DFT results

Calculations on Ta on the Zr site (TaZr) in tetragonal Zr₂Fe₂In (space group P4/mbm, No. 127) (sublattice concentration 1/12) with HSE06 yield a density of states within about 0.4 eV of the Fermi level of 0.459 states/eV per atom, a spin polarisation near the Fermi level of -0.29 %, a net spin moment of the cell of 26.43 μB and a largest spin moment on one atom of 3.080 μB. Calculations on a neutral Mg vacancy in MgPtAu6 (space group C2/m) (32-atom cell) with GGA-PBEsol yield a density of states within about 0.4 eV of the Fermi level of 0.348 states/eV per atom. Calculations on Ga on the Sn site (GaSn) in a sheet of ZrSnSe₄ (16.7% Ga doping) with GGA-PBEsol yield a density of states within about 0.4 eV of the Fermi level of 0.299 states/eV per atom. With AM05, we obtain for a neutral Pt vacancy (site 2 of 3) in Ca2Pt4ZnSn3 (space group P-4m2) (30-atom cell) a density of states within about 0.4 eV of the Fermi level of 0.475 states/eV per atom. Calculations on Zr on the Y site (ZrY) in tetragonal YCoGe (space group P4/nmm, No. 129) (sublattice concentration 1/8) with HSE06 yield a density of states within about 0.4 eV of the Fermi level of 0.361 states/eV per atom. Calculations on Sr on the La site (SrLa) (site 1 of 2) in rhombohedral CaLa₂Ir (space group R3m, No. 160) (sublattice concentration 1/14) with r²SCAN yield a density of states within about 0.4 eV of the Fermi level of 0.929 states/eV per atom. With r2SCAN+SOC, we obtain for tetragonal Ti₂MnIr₂NiAl₂ (space group P-4m2, No. 115) a density of states within about 0.4 eV of the Fermi level of 0.405 states/eV per atom. Calculations on Ni5InP (space group P4/mmm) with r2SCAN+rVV10 yield a density of states within about 0.4 eV of the Fermi level of 0.377 states/eV per atom. Calculations on a substitutional Br dopant (BrP) in black phosphorus (sublattice concentration 1/24) with rev-vdW-DF2 yield a density of states within about 0.4 eV of the Fermi level of 0.275 states/eV per atom. Calculations on neutral antisite Au on the La sublattice (AuLa) in tetragonal LaCuAuGe₂ (space group I-4m2, No. 119) (25-atom supercell) with GGA-PBEsol yield a density of states within about 0.4 eV of the Fermi level of 0.328 states/eV per atom. With r²SCAN, we obtain for monoclinic Pt₆Ag₅ (space group C2/m, No. 12) a density of states within about 0.4 eV of the Fermi level of 0.597 states/eV per atom. Calculations on a neutral Pd-site vacancy (VPd) in tetragonal SrPdZnGa₂ (space group I-4m2, No. 119) (25-atom supercell) with GGA-PBEsol yield a density of states within about 0.4 eV of the Fermi level of 0.483 states/eV per atom.